DFT results

Within TM, an isolated sheet of monoclinic Hf2ZrSnS8 (space group Pm, no. 6) (1 monolayer) is found to have an ionization energy of 6.59 eV.

The (001) facet of orthorhombic Ba2PdO3 (space group Immm, no. 71) (19.8 Å thin film) was studied in r²SCAN, where its ionization energy equals 2.39 eV.

The (101) facet of rutile SnO2 (space group P42/mnm, no. 136) (13.3 Å thin film) was studied in PBEsol+D3(BJ), where its ionization energy equals 7.02 eV. Experimentally, SnO2 (P42/mnm) has an ionisation energy of 8.6 eV.

Within r2SCAN+D3(BJ)-ATM, the (10-10) facet of hexagonal BaO (space group P63/mmc, no. 194) (15.6 Å thin film) is found to have an ionization energy of 2.89 eV. Experiment gives BaO (Fm-3m) an ionisation energy of 5 eV (photoemission threshold).